Simulation summary

r²SCAN gives Sr3Pd7Zn2 in R-3m, #166 an interband ε2 (3 eV) of 10 and an interband ε2 (5 eV) of 4.7.
r²SCAN predicts that U2RuC2 in I4/mmm, #139 has a mean Bader basin volume (U) of 17.0 Å³, a mean Bader basin volume (Ru) of 18.4 Å³ and a mean Bader basin volume (C) of 11.0 Å³.
r2SCAN+U shifted to the HSE06 gap predicts that Ba2LaUO6 in I4/m has an onset of direct absorption at 1 per μm of 5.36 eV, a calculated onset above band gap of 1.42 eV, an onset of direct absorption at 10 per μm of 5.75 eV, a direct absorption at 589 nm of 0.00 per μm and an efficiency of an ideal solar cell 0.5 μm thick by direct absorption of 0.0 %.
HSE06 gives Li2TiOS2 in P21/c a calculated band gap of 3.3 eV.
r²SCAN gives La2Rh5Zn2In in P4/mbm a unscreened plasma energy of free electrons of 3.75 eV, a least unscreened plasma energy over polarisations of 2.56 eV, a lowest plasmon of 11.41 eV, a plasmonic quality −ε1/ε2 at 633 nm of 0.07, a sunlight absorbed by an opaque piece of 44 % and a daylight through a 10 nm film of 29 %.
r²SCAN gives YbGeBr4 in P2/m, #10 a r2SCAN gap without the coupling of 0.22 eV.
r²SCAN predicts that YCr2Si2 in I4/mmm, #139 has a shear modulus of 70.6 GPa, a Young's modulus of 172 GPa, a Poisson ratio of 0.22, a density of 4.88 g/cm³, a hydrostatic bulk modulus of 100 GPa and a universal anisotropy index of 0.46.
r2SCAN+rVV10 gives Rb2Ac2NpS6 in C2/m, #12 a sizes of spin moments (with spin-orbit coupling, Np) of 2.79 μB and a net spin moment (with spin-orbit coupling) of 2.87 μB per formula unit.
r²SCAN predicts that Ba3ZrF10 in Cmcm, #63 has a field gradient Vzz (Zr) of 7.85 ×10²¹ V/m², a field gradient's asymmetry (Zr) of 0.75, a quadrupole coupling size (Zr) of 33.4 MHz and a highest NQR line (Zr) of 9.22 MHz.
r²SCAN gives Ta2Rh5Al in Pbam, #55 a plasma frequency of 1.80 eV, a rms Fermi velocity of 3.74 ×10⁵ m/s, a resistivity times mean free path of 60.0 ×10⁻¹⁶ Ω m², a lowest plasma frequency of 1.58 eV, a highest plasma frequency of 2.06 eV and a resistivity times mean free path along best axis of 43.7 ×10⁻¹⁶ Ω m².
r²SCAN gives SrIn2Sn in P21/m a states at Fermi level with spin-orbit coupling of 0.29 per eV per atom.
r2SCAN+rVV10 gives YTe in P6_3/mmc, #194 a nearest neighbours (Y–Te) of 3.01 Å.